* amorphous SiO2 surface with an OH density of 4.1 nm⁻², HfCl4 adsorbed on a full inhibitor layer of acetic acid (bound by AcOH + OH* → C2H3O2* + H2O; 3.4 per nm²), 1.45 nm² surface unit cell, gas-phase pressure of 10 Pa: transition-state theory on optB88-vdW//r2SCAN+rVV10 (remark: not checked against measurements; one patch of a glass that a learned potential made; the slab has a lower form; with estimated vibrations) common logarithm of the fraction of sites occupied by the intact molecule at equilibrium at 250 °C, disregarding reactions -0.7
* H abstraction from adsorbed BH2OC(CH3)(CHC(CH3)(O)), giving BHOC(CH3)(CHC(CH3)(O))* + H*, on Ru(10-15): r2SCAN+rVV10//rev-vdW-DF2 (remark: not checked against measurements) ΔEr (each adsorbed species calculated separately) -0.36 eV